Calculated properties

compound; space group; case; method; remark; result
Cu; #225; W_Cu–W_Cu defect pair, 108-site supercell; DFT-r2SCAN; -; W–W distance in the lowest-energy configuration found 2.48 Å
reactant complex of the gas-phase oxygen transfer Cu(acac) + N2O → CuO(acac) + N2; -; "singlet; acac: acetylacetonate"; PW6B95-D3(BJ)//ωB97X-D3(BJ); not checked against measurements; relative enthalpy at 298 K (vs. separated reactants) -61.9 kJ/mol
CuCl₂(001); -; reaction Cu* + Cl* + Hacnac(g) → Cu(acnac)* + HCl(g) (acnac = 4-iminopent-2-en-2-olate) at a top Cu atom (originally bonded to 4 Cl), 1.67 nm² cell; r2SCAN+rVV10; "not checked against measurements; a lower magnetic state may exist"; reaction energy ΔE for taking up the ligand 0.96 eV
Mo₃Al; #223; Ga diffusion via vacancies, starting from Ga on Mo's site and a vacancy of Mo, whose lowest pair has Ga moved to Al's site; PBEsol on r2SCAN geometries; "not checked against measurements; an upper bound; activation energies built on it missed their lab check"; "3D migration barrier 3.38 eV; highest saddle-point energy for solute jumps, relative to the most stable solute–vacancy pair 2.07 eV"
adsorbed Rh(CH₂CHCH₂) on Rh(100); -; -; RPBE//rev-vdW-DF2; the same calculation in rev-vdW-DF2 missed its lab check; formation energy (reference species: Rh(s), CH₄(g), H₂(g)) 3.48 eV
molybdenum (100) (clean starting surface, added chlorine coverage 5.1 nm⁻²); -; recoil ejection of MoCl from the surface, kick along the outward normal to the group MoCl as a whole with ligands that it shared with its neighbours, which has 9 Mo-Mo and 1 Cl-Mo bonds to the surface and whose Mo lies 2.12 Å below the highest atom, 0.79 nm² cell at 0 K, one trajectory after a recoil of 8.187 eV; r2SCAN molecular dynamics; -; "increase in potential energy at t = 15.91 fs 1.32 eV; increase in potential energy at t = 33.62 fs 2.99 eV; increase in potential energy at t = 53.78 fs 4.19 eV; increase in potential energy at t = 76.45 fs 5.07 eV; increase in potential energy at t = 105.03 fs 5.84 eV; increase in potential energy at t = 135.85 fs 6.25 eV"
reaction of adsorbed HCOOH with adsorbed Cl to give adsorbed HCOO and adsorbed HCl on Ru(0001) pre-covered with 5.9 Cl atoms per nm²; -; 1.02 nm² cell; optB88-vdW//rev-vdW-DF2; not checked against measurements; reaction energy E_rxn, non-interacting separate adsorbates 0.28 eV
[WO₂F₃(OH)]³⁻ in aqueous solution; -; distorted octahedral, doublet; B3LYP-D4/C-PCM with no outer waters; -; "d_min(W–F) 2.073 Å; longest bonded W–F distance 2.128 Å; shortest W–oxo ligand bond 1.800 Å; d_max(W=O) 1.831 Å; tungsten–hydroxide bond length 2.044 Å"